First-principles data

A complex of Cl replacing O and an O vacancy in monoclinic ZrO2 (P2_1/c, monoclinic) (charge 0, spin 1/2, on the O site with 3 Zr at a mean 2.09 Å and the O site with 3 Zr at a mean 2.09 Å, about C1 symmetry) was studied in r²SCAN on HSE06 geometries, where its net spin on all the Cl atoms equals 0.03 electrons, its net spin on all the O atoms equals 0.26 electrons and its net spin on all the Zr atoms equals 0.71 electrons.